We ran PBEsol on the neutral hydrogen self-interstitial in rhombohedral CeC3O6H3 in R3m, #160 (26-atom cell, from the pure elements) and found that its formation energy is 0.43 eV.
We ran rev-vdW-DF2 on a 2D slab of monoclinic In2SSeTe in Cm, #8 (3 layers) and found that its computed band gap is 0.00 eV.
We ran r2SCAN on the (10-11) surface of Sn3As2S6 in P-3 (4.4 Å film) and found that its electron affinity is 4.00 eV.
When the (1 0 0) facet of tetragonal SnLa4Se3 in I4/mmm, #139 (9.2 Å film) is calculated with PBEsol, the computed band gap is 0.00 eV.
We ran optB88-vdW on a (001) film of Sc3Ga2N5 (about 8 Å thick ({110} on the underlying cubic axes), with P for the outermost N) and found that its work function is 4.93 eV.
We ran r2SCAN on the (100) surface of VPt7 in I4/mmm (5.8 Å film) and found that its work function is 5.45 eV.
When the (0 1 0) facet of monoclinic PtNbGe in P21/m, #11 (7.8 Å film) is calculated with r2SCAN, the mean distance to the nearest neighbour is 2.535 Å, the distance between the film's outermost nuclei is 6.524 Å and the shortest distance between two atoms is 2.440 Å.
When a film, in (001) orientation, of Au2Sr3Ge2 (about 14 Å thick (on the ordered crystal's own axes), with Ca for the outermost Sr) is calculated with PBEsol, the mean distance to the nearest neighbour is 2.790 Å, the height between the outermost atoms is 12.22 Å and the distance from a replaced site to the nearest atom of the rest of the film is 3.018 Å.